{"formula": "Mg2RhSi(11-20)", "sg": "P63/mmc, hexagonal", "case": "10.4 Å film", "xc": "DFT (PBEsol)", "average DOS within approximately ±0.2 eV of the Fermi level [states/eV per atom]": 0.390}